Simulation summary

Q: What does DFT-r2SCAN give for an Ar interstitial in orthorhombic zinc silicate (Zn2SiO4) (Pbca)?
A: The volume that one added Ar atom takes up is 23.2 Å³ and the change of the cell's net moment with one Ar atom added is 0.00 μB.